Simulation summary

| formula | space group | case | functional | remark | result |
|---|---|---|---|---|---|
| rhombohedral As$_2$Te$_3$ | - | point defect $\mathrm{Si_{As}}$, on 1 of 14 sublattice sites | PBEsol+D3(BJ) | doubtful: it includes the strain energy of another functional's geometry | substitutional energy 0.06 eV |
| LaYSbO$_2$ | I4mm | - | r2SCAN meta-GGA | - | lattice constant a 3.942 Å; cell parameter along the c axis 13.70 Å; ρ$_{calc}$ 5.952 g cm⁻³; mean nearest-neighbour (NN) spacing 2.524 Å; shortest interatomic distance 2.241 Å |
| Ta$_5$WMo$_6$ | Immm | (001) facet, film thickness 20.3 Å | DFT (PBEsol) | - | work function Φ 4.65 eV |
| LaCu$_2$Zn$_4$ | I4/mmm | (101) facet, film thickness 12.1 Å | HSE06 hybrid DFT | doubtful: it includes the strain energy of another functional's geometry | surface energy 1.33 J m⁻² |
| MgTe | P4$_2$/mnm | - | HSE06 hybrid DFT | doubtful: the cell is unstable against strain in DFT | bulk modulus K 34 GPa |
| La$_3$Ag$_4$Sn$_2$Ge$_2$ | C2/m | point defect $\mathrm{In_{Sn}}$, on 1 of 6 sublattice sites | DFT (PBEsol) | - | lattice constant a 8.492 Å; b 15.28 Å; cell parameter along the c axis 4.607 Å; ⟨d⟩ from the doped site to its 6 NNs 2.827 Å; per-atom volume change ΔV/V$_0$ -0.002 % |
| MgIrGe | P4/nmm | - | SCAN+rVV10 | doubtful: it includes the strain energy of another functional's geometry | formation energy -0.53 eV/atom |
| Ti3Pt3Ge2Si | Imm2 | - | WC | doubtful | electron band mass 0.55 m_e |
| TiZn | P4/mmm | (101) facet, film thickness 13.5 Å | LDA (VWN) | - | average DOS within approximately ±0.2 eV of the Fermi level 1.248 states/eV per atom |
| H$_2$MnPCO$_6$ | C2/m | - | PBEsol+DMFT | - | maximum long-time d-shell magnetic moment in the paramagnetic phase 4.882 μ_B; largest equal-time local magnetic moment of any d shell 4.893 μ_B |
| Ti$_6$Ru$_5$Ir | Immm | - | HSE06 hybrid DFT | - | calculated E$_g$ 0.00 eV |
| Pt3Te8 | R-3 | neutral Te vacancy (2-fold site), 33-atom cell, Te-rich | DFT (PBEsol) | - | formation energy E$_f$ 1.24 eV |
| ordered Hf$_{0.5}$Ti$_{1.5}$C | P6$_3$/mmc | neutral point defect $\mathrm{H_{i}}$, 48-atom host supercell | DFT (PBEsol) | - | average DOS within approximately ±0.4 eV of the Fermi level 0.611 states/eV per atom |
| Rh$_7$In$_3$ | C2/m | - | HSE06 hybrid DFT | doubtful: it includes the strain energy of another functional's geometry | formation energy -0.32 eV/atom |
| NH$_4$At | P$\bar{4}$3m | (110) facet, film thickness 6.2 Å | r2SCAN+D3(BJ) | - | ionization potential 5.22 eV |
| Cs2SeTeS | Cc | - | HSE06 hybrid DFT | - | ρ$_{calc}$ 3.949 g cm⁻³; mean nearest-neighbour (NN) spacing 2.847 Å; lattice constant a 8.351 Å; b 11.97 Å; cell parameter along the c axis 8.515 Å; ∠(a, c) of the conventional cell 94.45 deg |